Calculated properties

Within r2SCAN, HoMgNi2As2 (space group P63/mmc) is found to have a bulk modulus of 102 GPa. Within r2SCAN+rVV10, VRe2O9 (space group Cmc21) is found to have a bulk modulus of 37 GPa. HfZr3C2 (space group R-3m) was studied in r2SCAN, where its shear modulus equals 74.5 GPa and its Young's modulus equals 189 GPa. Within r2SCAN, Mn2AlSi (space group I4/mmm) is found to have a largest atomic moment of 2.99 μB, a magnetisation of 0.00 T, a size of the spin polarisation at Fermi level of 0.00 % and a lead of parallel spins over the best other order of -52 meV per magnetic atom.